At the r²SCAN+U level, ilmenite-type CuO3V (space group R-3, #148) shows a calculated Eg of 1.07 eV.
At the DFT-HSE06 level, CdSiN2 (space group Pna21) shows an atomic volume of 11.8 Å^3/atom.
According to DFT-r2SCAN, NiSiZr (space group Pnma, #62) has an incompressibility of 173 GPa.
At the r²SCAN+rVV10 level, K4Mg3Rb2Se6Si3Te6 (space group Cmm2, #35) shows a formation energy from the elements of -1.03 eV/atom.
At the the study of adsorption in HSE06 (starting from r²SCAN's structures) level, a (221)-oriented surface of Ba3Cu8KS8 (space group C2/m, #12) shows an energy of hydrogen adsorption with the Heyd–Scuseria–Ernzerhof (HSE06) functional of -0.06 eV, a ΔE_ads(CH3) at the HSE06 level of 0.89 eV and an atomic hydrogen adsorption energy minus CH3 adsorption energy with the HSE06 hybrid functional of -0.95 eV.
Experiment gives HgGa2S4 (defect chalcopyrite, I-4) a density of 5 g/cm³. According to DFT-r2SCAN, HgGa2S4 (space group I-42m) has a ρ of 4.90 g/cm^3, a signed distance to the hull of all other phases (positive above) of 18 meV per atom and a cohesive energy of 3.22 eV/atom.
At the HSE06, as a correction to r²SCAN+rVV10 level, a (100)-oriented surface of CuK2P (space group Cmcm, #63) shows a HSE06 ionization potential of 1.76 eV and a HSE06 electron affinity of the most stable surface of -0.12 eV.
According to r²SCAN+rVV10, rock-salt strontium telluride (space group Fm-3m, #225) (nonmagnetic calculation) has an atomic volume of 37.0 Å^3/atom.
At the DFT-HSE06 level, NaSr3GaSb2Te2 (space group P21/c) shows a calculated Eg (direct) of 1.43 eV and a calculated band gap with SOC of 1.23 eV.
At the DFT-HSE06 level, C3In2N6 (space group P6_3/mcm, #193) shows a calculated Eg of 1.75 eV.
According to DFT-r2SCAN, Sr2Cd2P2Se (space group R-3m) has an electronic part of the relative permittivity at the r²SCAN level of 7.68.
At the DFT-r2SCAN level, a (310)-oriented surface of Na3Nb4O12Sr (space group Im-3, #204) shows a surface energy σ of 1.27 J/m².
At the DFT-r2SCAN level, B9Hf3Rb (space group P6/mmm, #191) shows an atomic volume of 12.1 Å^3/atom.
According to DFT-r2SCAN, Ba7CsIr12O38 (space group R3, #146) has an incompressibility of 103 GPa.
According to r²SCAN+U+rVV10, O12Sn2Ti5 (space group P2_1/m, #11) has a net spin moment of 0.00 Bohr magnetons per atom.
At the DFT-r2SCAN level, V4Os (space group I4/m) shows a ρ of 9.89 g/cm^3, a signed distance to the hull of all other phases (positive above) of 22 meV per atom, a cohesive energy of 5.70 eV/atom and a total DOS at the Fermi energy of 0.71 per eV per atom.